Mo₄W₅ (C2/m); r2SCAN; theoretical E_g^SOC 0.00 eV
Ni6Zn2C (P4/mmm); r2SCAN; minimum nickel–carbon bond distance d_min 1.84 Å; shortest Ni–Ni distance 2.47 Å; minimum nickel–zinc bond distance d_min 2.48 Å
CdIn2CrCl6 (I4/m); r2SCAN+U+rVV10; E_form -1.17 eV atom⁻¹
chromium diboride (P6₃/mmc); r2SCAN; 400–700 nm absorption cross section per volume of a sphere in water in the small-particle limit 9.6 μm²/μm³; 700–1350 nm absorption cross section per volume of a sphere in water in the small-particle limit 5.6 μm²/μm³
RuV₆Si (Pm3̄); r2SCAN; E_form -0.40 eV atom⁻¹
BiSrRaI (R3m); r2SCAN+rVV10; zz component of the Ra electric-field-gradient tensor in its principal axis system 6.70 ×10²¹ V/m²; quadrupole asymmetry parameter for radium 0.00; zz component of the Sr electric-field-gradient tensor in its principal axis system 3.79 ×10²¹ V/m²; quadrupole asymmetry parameter for strontium 0.00; modulus of the strontium nuclear quadrupole coupling e²Qq/h 28.0 MHz; highest-frequency Sr NQR line 4.66 MHz
SrIn2 (Imma); r2SCAN; density of electronic states at ε_F 0.28 per eV per atom
La3Pd2Pt7 (R-3m); r2SCAN; interband part of Im ε(ω) at a photon energy of 3 eV 16; interband part of Im ε(ω) at a photon energy of 5 eV 8.1